* ScI3 (scandium iodide) in R-3, two-dimensional structure, number of layers: 3: r²SCAN+D3(BJ) cleavage energy 0.21 J/m²
* Hf4InC2Sb in P-6m2, (11-20) slab, 6.7 Å thick: r²SCAN+SOC N(E) within ~0.2 eV of E_F 0.504 states/eV per atom